Calculated properties

[SevenNet-0+D3(BJ) (machine-learned potential)] Ba4BiTaO8 in Cmmm: lowest optical phonon at the zone centre (negative if imaginary) = -100.9 cm⁻¹
[DFT (LDA)] aluminum monoxycarbide in No. 166: calculated smallest direct gap = 0.680 eV